Calculated properties

- hexagonal La2O3 in P-3m1, Si on La's site, charge 0, spin 1/2, about Cs symmetry, nucleus: La with 7 O at 2.33 to 2.76 Å, 3.86 Å from the atom with the most spin, mean of 2 alike: r2SCAN on HSE06 geometries (remark: hardly checked against measurements for such a metal; this charge is never the stable one; probably depends on the cell's size; the orbital term is left out, and may be large; the isotropic part lacks core polarization) isotropic ¹³⁹La hyperfine coupling a 21.8 MHz, axial ¹³⁹La hyperfine coupling b (A∥ = a + 2b) -0.40 MHz